PET-OMat-S+D3(BJ) (machine-learned potential) run on ordered LuSBr0.5I0.5 in #25 finished: wavenumber of the lowest-lying optical phonon at the Brillouin zone centre (negative if imaginary) = 41.69 cm⁻¹
PBEsol run on Sr2Cu3Al in #8 finished: longitudinal sound velocity vl (polycrystalline) = 3.709 km/s, isotropic aggregate VS = 1.863 km/s, Debye characteristic temperature from elastic data = 225.8 K
r2SCAN run on NaGaSe2 in #140 finished: mass density = 4.490 g/cm3, mean distance to the closest neighbouring atom = 2.623 angstrom, cell parameter a = 7.618 angstrom, c-axis length = 6.390 angstrom, mean Ga–neighbor distance (4 nearest neighbors) = 2.432 angstrom
MACE-MPA-0 (machine-learned potential) run on Au2NiSn in #123 finished: Voigt–Reuss–Hill shear modulus = 15.84 GPa, polycrystalline Young's modulus (Hill) = 45.38 GPa, elastic constant C11 = 139.9 GPa, elastic constant C12 = 111.0 GPa, elastic constant C13 = 95.49 GPa, elastic constant C33 = 127.5 GPa